Simulation summary

HSE06-D3(BJ)//r²SCAN+rVV10 predicts that the etch step (*N)2(*NH)SiH + H2O(g) → (*N)2(*NH)Si(OH) + H2(g) (H2O replacing H) on β-Si3N4(0001) with a mixed termination of 6.0 NH2 nm⁻² and 6.0 NH nm⁻² (periodic slab with a lateral area of 1.50 nm²) (remark: not checked against measurements) has an adsorption energy before reaction (negative if bound) of -0.57 eV, a reaction energy (from the separated reactants to the separated products) of -1.21 eV, a reaction energy (from the separated reactants to the adsorbed products, before desorption) of -1.29 eV and a desorption energy of the gaseous product of 0.08 eV.

HSE06-D3(BJ)//r²SCAN+rVV10 predicts that the reaction SiH4(g) → SiH3* + H* (dissociative adsorption) at the two atoms of one dimer (bare Ge and bare Ge) on clean Si(001)-2×1, with its top layer of Ge (2.36 nm² cell) (remark: not checked against measurements) has an adsorption energy before reaction (negative if bound) of -0.43 eV and a reaction energy (from the separated reactants to the product) of -1.67 eV.

RPBE//r²SCAN+rVV10 gives the reaction SnH4(g) → SnH3* + H* (dissociative adsorption) at the two atoms of one dimer (bare Si and bare Si) on otherwise H-terminated Si(001)-(2×1) (2.36 nm² slab cell) (remark: not checked against measurements) an adsorption energy before reaction (negative if bound) of -0.10 eV and a reaction energy (from the separated reactants to the product) of -2.07 eV.

rev-vdW-DF2//r²SCAN+rVV10 predicts that the reaction O-TaCl4* + AlMe3 → O-TaMeCl3* + AlMe2Cl (ligand swap with a co-reactant; following O-H* + TaCl5 → O-TaCl4* + HCl; the grafted Ta is bonded to one O and one OH of the surface) on hydroxylated (101) surface of α-cristobalite SiO2, 4.9 OH nm⁻², all single silanols (1.63 nm² slab cell) (remark: not checked against measurements) has an adsorption energy before reaction (negative if bound) of -0.90 eV, a reaction energy (from the separated reactants to the separated products) of -0.14 eV, a reaction energy (from the separated reactants to the separated products, at the best site found) of -0.28 eV, a reaction energy (from the separated reactants to the adsorbed products, before desorption) of -1.33 eV and a desorption energy of the gaseous product of 1.19 eV.

HSE06-D3(BJ)//r²SCAN+rVV10 gives the etch step (*Ge)2(*GeH)GeF + H2O(g) → (*Ge)(*GeH)GeF(OH) + *GeH (H2O breaking the Ge-Ge back bond) on Ge(100)-(2×1), with one H on each dimer atom (1.28 nm² cell) (remark: not checked against measurements) an adsorption energy before reaction (negative if bound) of -0.41 eV and a reaction energy (from the separated reactants to the product) of 0.48 eV.

rev-vdW-DF2//r²SCAN+rVV10 predicts that the etch step (*C)3Si(OH) + HBr(g) → (*C)2SiBr(OH) + *CH (HBr breaking the Si-C back bond) on 4H-SiC(0001), with one OH on each top Si atom (0.98 nm² cell) (remark: not checked against measurements; on the hexagonally stacked one of this polytype's two terraces) has an adsorption energy before reaction (negative if bound) of -0.28 eV and a reaction energy (from the separated reactants to the product) of 3.02 eV.

HSE06-D3(BJ)//r²SCAN+rVV10 predicts that the ligand transfer F* + Si(CH3)4 → CH3* + SiF(CH3)3, which hands CH3 to a top Al atom (originally bonded to 5 F) on α-AlF3(11-20) slab (lateral cell area of 1.39 nm²) (remark: not checked against measurements) has an adsorption energy before reaction (negative if bound) of -0.66 eV, a reaction energy (from the separated reactants to the separated products) of 0.16 eV, a reaction energy (from the separated reactants to the adsorbed products, before desorption) of -0.62 eV and a desorption energy of the gaseous product of 0.78 eV.

ωB97M-V//r²SCAN+rVV10 predicts that the etch step *HfBr + HBr(g) → *HfBr-Br + H (on 1 O) (HBr splitting its H-Br bond; once the site has reacted with 1 HBr) on clean m-HfO2(-111) (lateral cell area of 1.31 nm²) (remark: not checked against measurements) has an adsorption energy before reaction (negative if bound) of -0.65 eV.